At the r2SCAN meta-GGA level, Bi$_{2}$O$_{4}$SeY (P4/mmm, #123) shows a number of electrons in occupied 4d states per Y atom of 1.1, a barycentre of the filled part of the Y 4d band referenced to the Fermi energy of -3.28 eV, a number of electrons in occupied 6s states per Bi atom of 1.7, a barycentre of the filled part of the Bi 6s band referenced to the Fermi energy of -8.65 eV, a number of electrons in occupied 6p states per Bi atom of 1.5 and a barycentre of the filled part of the Bi 6p band referenced to the Fermi energy of -3.69 eV.
According to r2SCAN meta-GGA, CsIrNbO6 (Imma) has an effective hole mass along the crystallographic c axis of 5.2 m_e, an effective hole mass parallel to b of 5.9 m_e and an a-axis hole effective mass of 7.5 m_e.
At the r2SCAN+U level, As$_{4}$Ca$_{3}$Mn$_{3}$O$_{16}$ (P2$_{1}$/c, #14) shows a number of electrons in occupied 2p states per O atom of 5.1 and an occupied O 2p band centre relative to the VBM of -3.54 eV.
According to r2SCAN meta-GGA, AgY$_{4}$Zn$_{3}$ (P4/mmm, #123) has an Y 4d partial density of states at the Fermi level per eV per Y atom of 1.22, an Ag 4d partial density of states at the Fermi level per eV per Ag atom of 0.048 and a Zn 3d partial density of states at the Fermi level per eV per Zn atom of 0.021.
According to r2SCAN meta-GGA, AgCuF$_{6}$ (P312, #149) has a magnetic moment of 0.00 μ_B/atom.
According to r2SCAN meta-GGA, Li$_{4}$O$_{18}$ (P2$_{1}$/c, #14) has a density of states effective mass for electrons of 6.2 m_e, a N$_{c}$ at 300 K of 3.9e+20 cm^-3, an energy separation to the next conduction band of the same spin of 0.00 eV, a hole effective mass of 8.6 m_e, a valence-band density-of-states effective mass of 6.0 m_e and an effective valence band density of states (300 K) of 3.7e+20 cm^-3.
At the r2SCAN+rVV10 level, AcIZn (P$\bar{3}$m1, #164) shows a computed VBM–CBM gap of 0.00 eV.
According to r2SCAN meta-GGA, CrMo$_{6}$W$_{2}$ (P$\bar{3}$m1, #164) has a magnetic moment of 0.00 μ_B/atom.
According to r2SCAN meta-GGA, B$_{3}$Nb$_{2}$ (Cmcm, #63) has a stiffness coefficient c$_{44}$ of 223 GPa, a stiffness coefficient c$_{55}$ of 251 GPa and a stiffness coefficient c$_{66}$ of 240 GPa.
According to r2SCAN meta-GGA, CrP$_{2}$ (C2/m, #12) has a rigidity modulus of 146 GPa, a Young's modulus of 345 GPa, a ν of 0.18, a D$_{calc}$ of 5.04 g/cc, a hydrostatic bulk modulus of 178 GPa and a universal anisotropy of 0.14.
According to r2SCAN meta-GGA, Ag$_{10}$LaZn$_{2}$ (Fmmm, #69) has a bare conduction-electron plasma energy E$_{p}$ of 4.62 eV, a lowest bare plasma energy over all polarisations of 4.06 eV, a lowest plasmon frequency of 7.88 eV, a Q$_{LSP}$ (−ε′/ε″) at 633 nm of 1.3, a solar absorptance of an opaque sample of 24 % and a visible light transmittance of a 10 nm film of 33 %.
At the HSE06 hybrid DFT level, MnScInF6 (P312) shows a computed VBM–CBM gap of 4.78 eV.